Computed values

Task: estimate the r2SCAN meta-GGA result for AgCu2Hf3 [P4/nmm].
Answer: bulk modulus 131 GPa